rhombohedral Pd$_{6}$Ga (space group R$\bar{3}$, #148) was studied in r2SCAN meta-GGA, where its computed energy band gap equals 0.0 eV.
cubic Rb$_{3}$TaTe$_{4}$ (space group I$\bar{4}$3m, #217) (+3.6% biaxial strain in the (001) plane) was studied in DD-PBE0, where its computed energy band gap equals 2.6 eV.
rhombohedral Cu$_{3}$NbS$_{3}$Se (space group R3m, #160) was studied in DD-PBE0, where its computed energy band gap equals 2.7 eV.
cubic Cd$_{3}$ZnTe$_{4}$ (space group P$\bar{4}$3m, #215) was studied in evGW@r2SCAN, where its computed energy band gap equals 2.0 eV.
orthorhombic CrMoAs$_{2}$ (space group Pmc2$_{1}$, #26) (at 8 GPa) was studied in r2SCAN-L, where its computed energy band gap equals 0.0 eV.
Si2C3 (space group C2/m) (+2% uniaxial strain along [100]) was studied in HSE06 hybrid DFT, where its computed energy band gap equals 2.0 eV.
orthorhombic TiSTe (space group I2$_{1}$2$_{1}$2$_{1}$, #24) was studied in PBEsol+DMFT, where its computed energy band gap equals 0.6 eV.
Ti4Al2CN (space group P-31m) (at 5 GPa) was studied in r2SCAN meta-GGA, where its computed energy band gap equals 0.0 eV.